Simulation summary

* amorphous gallium-zinc oxide (2:1 Ga:Zn), O atom (bonded to 3 Ga and 1 Zn; to 2 Ga and 1 Zn without the defect; 2.80 Å from the defect) at interstitial H (charge -1; as a hydroxyl; nearest metals Ga at 2.4 Å, Ga at 2.6 Å, Ga at 2.9 Å, Zn at 3.0 Å and Ga at 3.1 Å): LAK on r2SCAN geometries (remark: such values missed their lab check; a learned potential made the glass; metals trap two of the electrons) ¹⁷O quadrupolar coupling constant C_Q 2.18 MHz
* amorphous Ga-Zn oxide (Ga:Zn = 1:2), O atom (bonded to 2 Ga and 1 Zn; 2.97 Å from the defect) at an O vacancy (charge 0; the missing O was bonded to 2 Ga and 2 Zn; nearest metals Ga at 1.5 Å, Zn at 1.5 Å, Ga at 1.9 Å, Zn at 2.9 Å and Ga at 3.5 Å): r2SCAN (remark: such values missed their lab check; a learned potential made the glass) ¹⁷O quadrupolar coupling constant C_Q 4.59 MHz, quadrupole asymmetry parameter η 0.19
* amorphous In-Ga-Zn oxide (In:Ga:Zn = 5:1:3), O atom (bonded to 4 In; to 3 In without the defect; 3.80 Å from the defect) at interstitial H (charge -1; as a hydroxyl; nearest metals In at 2.5 Å, In at 2.5 Å, Zn at 2.5 Å, In at 2.6 Å and In at 2.7 Å): r2SCAN (remark: such values missed their lab check; a learned potential made the glass; it may ionize in a larger cell; metals trap two of the electrons, and in HSE06 such forms are almost never as stable as charge +1; includes a lasting rearrangement of the glass) ¹⁷O quadrupolar coupling constant C_Q 4.28 MHz, quadrupole asymmetry parameter η 0.13
* amorphous indium-gallium oxide (1:5 In:Ga), O atom (bonded to 2 In and 2 Ga at 1.88 to 2.65 Å), melt-quench model no. 5, without defects: HSE06 on r2SCAN geometries (remark: such values missed their lab check; a learned potential made the glass) ¹⁷O quadrupolar coupling constant C_Q 2.57 MHz
* amorphous-phase InGaZnO4, O atom (bonded to 3 In and 1 Ga; 3.81 Å from the defect) at an O vacancy with one H 2.7 Å away (charge -1; as H on metal; the missing O was bonded to 1 In and 3 Zn; the metals nearest to the vacant site are In at 1.4 Å, Zn at 2.2 Å, Zn at 2.4 Å, Zn at 3.0 Å and In at 3.2 Å): HSE06 on r2SCAN geometries (remark: such values missed their lab check; a learned potential made the glass; metals trap two of the electrons, and in HSE06 such forms are almost never as stable as charge +1; includes a lasting rearrangement of the glass) ¹⁷O quadrupolar coupling constant C_Q -1.62 MHz
* amorphous In-Ga-Zn oxide (In:Ga:Zn = 1:3:6), O atom (bonded to 1 In and 2 Zn at 1.93 to 2.00 Å), defect-free, quenched sample 8: r2SCAN (remark: such values missed their lab check; a learned potential made the glass) ¹⁷O quadrupolar coupling constant C_Q 4.97 MHz, quadrupole asymmetry parameter η 0.81
* amorphous-phase Ga2O3, O atom (bonded to 3 Ga; 2.73 Å from the defect) at interstitial H (charge -1; as a hydroxyl; nearest metals Ga at 2.5 Å, Ga at 2.6 Å, Ga at 3.1 Å, Ga at 3.1 Å and Ga at 3.2 Å): LAK on r2SCAN geometries (remark: such values missed their lab check; a learned potential made the glass; metals trap two of the electrons; includes a lasting rearrangement of the glass; the sign means little, as η is near 1) ¹⁷O quadrupolar coupling constant C_Q 4.51 MHz
* amorphous mixed oxide of indium, gallium and zinc in the atomic proportions 5:1:6, O atom (bonded to 2 In, 1 Ga and 1 Zn; to 3 In and 1 Zn without the defect; 2.38 Å from the defect) at an O vacancy holding two H (charge +2; as one H on metal and a hydroxyl; the missing O was bonded to 2 In and 1 Ga; nearest metals Ga at 1.8 Å, In at 2.3 Å, In at 2.4 Å, Zn at 3.4 Å and Zn at 3.7 Å): r2SCAN (remark: such values missed their lab check; a learned potential made the glass) ¹⁷O quadrupolar coupling constant C_Q -2.71 MHz, quadrupole asymmetry parameter η 0.40
* amorphous indium-zinc oxide (5:1 In:Zn), O atom (bonded to 2 In and 2 Zn; 3.35 Å from the defect) at an O vacancy (charge +2; the missing O was bonded to 2 In and 2 Zn; nearest metals Zn at 2.3 Å, In at 2.4 Å, In at 2.4 Å, Zn at 2.7 Å and In at 3.8 Å): HSE06 on r2SCAN geometries (remark: such values missed their lab check; a learned potential made the glass) ¹⁷O quadrupolar coupling constant C_Q -2.32 MHz
* amorphous mixed oxide of indium, gallium and zinc in the atomic proportions 2:3:1, O atom (bonded to 2 In and 1 Zn at 1.98 to 2.11 Å), melt-quench model no. 8, without defects: r2SCAN (remark: such values missed their lab check; a learned potential made the glass; the sign means little, as η is near 1) ¹⁷O quadrupolar coupling constant C_Q 5.14 MHz, quadrupole asymmetry parameter η 0.94
* amorphous In-Ga-Zn oxide (In:Ga:Zn = 1:2:1), O atom (bonded to 1 In, 1 Ga and 1 Zn; 3.72 Å from the defect) at interstitial H (charge +1; as a hydroxyl; nearest metals Ga at 2.4 Å, Ga at 2.5 Å, Zn at 2.9 Å, In at 3.1 Å and Ga at 3.2 Å): LAK on r2SCAN geometries (remark: such values missed their lab check; a learned potential made the glass) ¹⁷O quadrupolar coupling constant C_Q 5.71 MHz
* amorphous mixed oxide of indium, gallium and zinc in the atomic proportions 1:4:1, O atom (bonded to 3 Ga and 1 Zn; 3.47 Å from the defect) at interstitial H (charge -1; as a hydroxyl; nearest metals Ga at 2.4 Å, In at 2.4 Å, Ga at 2.5 Å, Zn at 2.6 Å and Ga at 2.7 Å): HSE06 on r2SCAN geometries (remark: such values missed their lab check; a learned potential made the glass; metals trap two of the electrons, and in HSE06 such forms are almost never as stable as charge +1) ¹⁷O quadrupolar coupling constant C_Q -1.14 MHz
* amorphous indium-zinc oxide (1:5 In:Zn), O atom (bonded to 4 Zn; to 5 Zn without the defect; 3.40 Å from the defect) at an O vacancy holding one H (charge +1; as H on metal; the missing O was bonded to 4 Zn; nearest metals Zn at 1.9 Å, Zn at 2.0 Å, Zn at 2.1 Å, Zn at 3.1 Å and Zn at 3.1 Å): HSE06 on r2SCAN geometries (remark: such values missed their lab check; a learned potential made the glass; the sign means little, as η is near 1) ¹⁷O quadrupolar coupling constant C_Q -2.81 MHz
* amorphous-phase In2O3, O atom (bonded to 4 In; 3.34 Å from the defect) at interstitial H (charge -1; as a hydroxyl; nearest metals In at 2.4 Å, In at 2.5 Å, In at 2.7 Å, In at 2.9 Å and In at 2.9 Å): LAK on r2SCAN geometries (remark: such values missed their lab check; a learned potential made the glass; it may ionize in a larger cell; metals trap two of the electrons, and in HSE06 such forms are almost never as stable as charge +1; includes a lasting rearrangement of the glass) ¹⁷O quadrupolar coupling constant C_Q 1.81 MHz
* amorphous In-Ga-Zn oxide (In:Ga:Zn = 3:2:1), O atom (neighbours In at 2.02 Å (which has 4 O), In at 2.09 Å (5 O), In at 2.16 Å (5 O); 2.61 Å from the defect) at an O vacancy (charge 0; the missing O was bonded to 1 In, 1 Ga and 1 Zn; nearest metals Zn at 1.6 Å, Ga at 1.6 Å, In at 2.2 Å, Ga at 3.2 Å and Ga at 3.7 Å): HSE06 on r2SCAN geometries (remark: such values missed their lab check; a learned potential made the glass) ¹⁷O quadrupolar coupling constant C_Q 5.23 MHz, quadrupole asymmetry parameter η 0.41
* amorphous indium-zinc oxide (1:1 In:Zn), O atom (bonded to 4 In; 2.96 Å from the defect) at interstitial H (charge +1; as a hydroxyl; nearest metals Zn at 2.5 Å, In at 2.6 Å, In at 2.6 Å, In at 2.7 Å and In at 3.1 Å): HSE06 on r2SCAN geometries (remark: such values missed their lab check; a learned potential made the glass; includes a lasting rearrangement of the glass) ¹⁷O quadrupolar coupling constant C_Q 1.91 MHz
* amorphous In-Ga-Zn oxide (In:Ga:Zn = 1:1:2), O atom (bonded to 3 In and 1 Zn; 3.02 Å from the defect) at interstitial H (charge -1; as H on metal; nearest metals Ga at 1.6 Å, In at 2.2 Å, Zn at 2.6 Å, Zn at 2.7 Å and Ga at 3.6 Å): HSE06 on r2SCAN geometries (remark: such values missed their lab check; a learned potential made the glass; usually not the lowest form at this charge; includes a lasting rearrangement of the glass) ¹⁷O quadrupolar coupling constant C_Q 2.04 MHz
* amorphous indium-zinc oxide (1:2 In:Zn), O atom (bonded to 1 In and 3 Zn; 2.73 Å from the defect) at interstitial H (charge -1; as a hydroxyl; nearest metals Zn at 2.7 Å, In at 2.7 Å, Zn at 2.8 Å, Zn at 3.1 Å and Zn at 3.1 Å): LAK on r2SCAN geometries (remark: such values missed their lab check; a learned potential made the glass; it may ionize in a larger cell; metals trap two of the electrons, and in HSE06 such forms are almost never as stable as charge +1; includes a lasting rearrangement of the glass) ¹⁷O quadrupolar coupling constant C_Q 3.01 MHz
* amorphous gallium-zinc oxide (5:1 Ga:Zn), O atom (bonded to 2 Ga; to 3 Ga without the defect; 3.72 Å from the defect) at an O vacancy (charge +2; the missing O was bonded to 3 Ga; nearest metals Ga at 2.0 Å, Ga at 2.2 Å, Ga at 2.2 Å, Ga at 3.1 Å and Ga at 3.6 Å): r2SCAN (remark: such values missed their lab check; a learned potential made the glass; the sign means little, as η is near 1) ¹⁷O quadrupolar coupling constant C_Q 4.93 MHz, quadrupole asymmetry parameter η 0.91
* amorphous In-Ga oxide (In:Ga = 2:1), O atom (bonded to 3 In and 1 Ga; 3.29 Å from the defect) at interstitial H (charge -1; as a hydroxyl; nearest metals In at 2.6 Å, In at 2.6 Å, Ga at 2.8 Å, Ga at 2.9 Å and In at 2.9 Å): HSE06 on r2SCAN geometries (remark: such values missed their lab check; a learned potential made the glass; it may ionize in a larger cell; metals trap two of the electrons, and in HSE06 such forms are almost never as stable as charge +1; includes a lasting rearrangement of the glass; the sign means little, as η is near 1) ¹⁷O quadrupolar coupling constant C_Q 3.08 MHz
* amorphous indium-gallium oxide (1:1 In:Ga), O atom (bonded to 2 In and 1 Ga at 1.87 to 2.12 Å), melt-quench model no. 8, without defects: r2SCAN (remark: such values missed their lab check; a learned potential made the glass) ¹⁷O quadrupolar coupling constant C_Q 6.29 MHz, quadrupole asymmetry parameter η 0.35
* amorphous mixed oxide of indium, gallium and zinc in the atomic proportions 4:1:1, O atom (bonded to 3 In; 2.96 Å from the defect) at an O vacancy holding one H (charge +1; as H on metal; the missing O was bonded to 2 In and 1 Ga; nearest metals Ga at 1.7 Å, In at 2.4 Å, In at 2.6 Å, In at 3.3 Å and In at 3.6 Å): LAK on r2SCAN geometries (remark: such values missed their lab check; a learned potential made the glass) ¹⁷O quadrupolar coupling constant C_Q 4.49 MHz
* amorphous gallium-zinc oxide (1:1 Ga:Zn), O atom (bonded to 2 Ga and 1 Zn; 3.04 Å from the defect) at interstitial H (charge -1; as H on metal; nearest metals Zn at 1.7 Å, Zn at 1.7 Å, Zn at 3.2 Å, Ga at 3.3 Å and Ga at 3.3 Å): r2SCAN (remark: such values missed their lab check; a learned potential made the glass; usually not the lowest form at this charge) ¹⁷O quadrupolar coupling constant C_Q 5.32 MHz, quadrupole asymmetry parameter η 0.59
* amorphous In-Ga oxide (In:Ga = 3:1), O atom (bonded to 2 In and 1 Ga; 2.21 Å from the defect) at an O vacancy holding two H (charge +2; as one H on metal and a hydroxyl; the missing O was bonded to 2 In and 2 Ga; nearest metals Ga at 1.8 Å, In at 2.4 Å, Ga at 2.4 Å, In at 2.4 Å and Ga at 3.4 Å): LAK on r2SCAN geometries (remark: such values missed their lab check; a learned potential made the glass) ¹⁷O quadrupolar coupling constant C_Q 6.14 MHz
* amorphous indium-gallium oxide (1:2 In:Ga), O atom (bonded to 1 In and 3 Ga; to 1 In and 2 Ga without the defect; 3.81 Å from the defect) at an O vacancy holding one H (charge +1; as H on metal; the missing O was bonded to 1 In and 2 Ga; nearest metals Ga at 1.9 Å, In at 2.2 Å, Ga at 2.3 Å, Ga at 3.1 Å and Ga at 3.7 Å): r2SCAN (remark: such values missed their lab check; a learned potential made the glass) ¹⁷O quadrupolar coupling constant C_Q 2.70 MHz, quadrupole asymmetry parameter η 0.49
* amorphous indium-zinc oxide (2:1 In:Zn), O atom (bonded to 3 In and 1 Zn; 2.67 Å from the defect) at an O vacancy holding two H (charge +2; as one H on metal and a hydroxyl; the missing O was bonded to 4 In; nearest metals In at 1.9 Å, In at 2.0 Å, In at 2.4 Å, In at 2.6 Å and In at 3.3 Å): HSE06 on r2SCAN geometries (remark: such values missed their lab check; a learned potential made the glass; includes a lasting rearrangement of the glass; the sign means little, as η is near 1) ¹⁷O quadrupolar coupling constant C_Q -2.55 MHz
* amorphous mixed oxide of indium, gallium and zinc in the atomic proportions 2:1:1, O atom (bonded to 1 Ga and 2 Zn; 3.10 Å from the defect) at an O vacancy with one H 2.3 Å away (charge -1; as H on metal; the missing O was bonded to 1 In, 1 Ga and 1 Zn; the metals nearest to the vacant site are Ga at 1.6 Å, In at 1.8 Å, Zn at 2.6 Å, Zn at 2.9 Å and Ga at 3.4 Å): LAK on r2SCAN geometries (remark: such values missed their lab check; a learned potential made the glass; metals trap two of the electrons, and in HSE06 such forms are almost never as stable as charge +1) ¹⁷O quadrupolar coupling constant C_Q 4.00 MHz
* amorphous mixed oxide of indium, gallium and zinc in the atomic proportions 1:1:4, O atom (neighbours Ga at 1.84 Å (which has 4 O), Zn at 1.95 Å (4 O), Zn at 1.98 Å (5 O), Zn at 2.29 Å (4 O); 3.01 Å from the defect) at interstitial H (charge -1; as H on metal; nearest metals Zn at 1.6 Å, Zn at 1.7 Å, In at 2.9 Å, In at 2.9 Å and Zn at 3.0 Å): r2SCAN (remark: such values missed their lab check; a learned potential made the glass; usually not the lowest form at this charge) ¹⁷O quadrupolar coupling constant C_Q -2.99 MHz, quadrupole asymmetry parameter η 0.57
* amorphous mixed oxide of indium, gallium and zinc in the atomic proportions 1:3:2, O atom (bonded to 2 Ga and 1 Zn; 1.76 Å from the defect) at interstitial H (charge +1; as a hydroxyl; nearest metals Ga at 2.4 Å, In at 2.5 Å, In at 2.5 Å, Zn at 2.7 Å and Ga at 2.9 Å): LAK on r2SCAN geometries (remark: such values missed their lab check; a learned potential made the glass) ¹⁷O quadrupolar coupling constant C_Q 4.13 MHz
* amorphous mixed oxide of indium, gallium and zinc in the atomic proportions 3:1:1, O atom (bonded to 4 In; 3.10 Å from the defect) at an O vacancy holding one H (charge -1; as H on metal; the missing O was bonded to 3 In and 1 Ga; nearest metals Ga at 1.6 Å, In at 1.8 Å, In at 2.3 Å, In at 2.7 Å and In at 3.4 Å): HSE06 on r2SCAN geometries (remark: such values missed their lab check; a learned potential made the glass; metals trap two of the electrons, and in HSE06 such forms are almost never as stable as charge +1) ¹⁷O quadrupolar coupling constant C_Q 2.18 MHz
* amorphous mixed oxide of indium, gallium and zinc in the atomic proportions 2:1:3, O atom (bonded to 4 Zn; 2.87 Å from the defect) at an O vacancy holding two H (charge +2; as one H on metal and a hydroxyl; the missing O was bonded to 1 Ga and 3 Zn; nearest metals Zn at 1.9 Å, Zn at 2.0 Å, Zn at 2.3 Å, Ga at 3.1 Å and Zn at 3.4 Å): LAK on r2SCAN geometries (remark: such values missed their lab check; a learned potential made the glass) ¹⁷O quadrupolar coupling constant C_Q 2.75 MHz